{"formula": "lithium zinc bromide", "sg": "Pmn2₁", "xc": "r²SCAN+rVV10", "remark": "without LO-TO splitting", "highest optical phonon frequency at Γ [cm-1]": 355}